Simulation summary

Q: What does PBEsol give for Ru at the Fe position in Fe$_{2}$Si$_{3}$ (P$\bar{3}$m1) (site fraction 1/18)?
A: The ΔE$_{sub}$ is 0.41 eV.

Q: What does r2SCAN+D3(BJ) give for Cd substituting for Al (site 2 of 2) in GaAl3N4 (P-4m2) (1 in 24) (remark: doubtful: it includes the strain energy of another functional's geometry)?
A: The ΔE$_{sub}$ is 6.26 eV.

Q: What does r2SCAN give for S substituting for N in K3N (P63/mcm) (1 in 6)?
A: The ΔE$_{sub}$ is -4.93 eV.

Q: What does MACE-MPA-0 (machine-learned potential) give for Ga at the Fe position in Heusler FeCo$_{2}$Ge (Fm$\bar{3}$m) (site fraction 1/8)?
A: The ΔE$_{sub}$ is -0.13 eV.

Task: estimate the PET-OMat-S (machine-learned potential) result for Cd at the Ag position in BaSrPdAg (F$\bar{4}$3m) (site fraction 1/8).
Answer: ΔE$_{sub}$ 0.12 eV

Task: estimate the PBEsol result for S at the O position (next to 1 Co) in Sr$_{4}$TiCoO$_{8}$ (Cmmm) (site fraction 1/16).
Answer: ΔE$_{sub}$ 2.36 eV

Q: What does HSE06 give for Sc at the Ta position in TaFe$_{4}$Zn (F$\bar{4}$3m) (site fraction 1/4) (remark: doubtful)?
A: The ΔE$_{sub}$ is -0.56 eV.

Q: What does OFR2 give for Ni at the Pd position in Hf$_{2}$PdCu$_{2}$ (P4/mbm) (site fraction 1/6) (remark: doubtful: it includes the strain energy of another functional's geometry)?
A: The ΔE$_{sub}$ is 0.99 eV.